DFT results

ordered Ge₀.₇₅Si₂.₂₅N₄ (space group P6̄) by r²SCAN -> bulk modulus 240 GPa